Calculated properties

We ran HSE06 on ZrCo2P2 [#164] (pressure: 1.5 GPa) and found that its softest optical mode frequency at q = 0 (negative if unstable) is 184.5 1/cm.
When fluorine (F) [#166] (pressure: 2 GPa) is calculated with SevenNet-l3i5+D3(BJ) (machine-learned potential) (remark: doubtful: it relaxed to a cell whose proportions differ from the given one's by over 8%), the softest optical mode frequency at q = 0 (negative if unstable) is 91.19 1/cm.
When InGaP2 [#160] is calculated with PBEsol, the softest optical mode frequency at q = 0 (negative if unstable) is 45.61 1/cm, the directionally averaged lattice thermal conductivity κL at 300 K is 28.18 W/m·K, the in-plane (⊥ c) lattice thermal conductivity at 300 K is 29.99 W/m·K, the lattice contribution to the c-axis thermal conductivity at 300 K is 24.55 W/m·K and the isotopically pure lattice thermal conductivity κ_pure at 300 K, averaged over x, y and z is 28.79 W/m·K.
We ran HSE06 on Ag2Na3H5 [#12] and found that its softest optical mode frequency at q = 0 (negative if unstable) is -475.3 1/cm.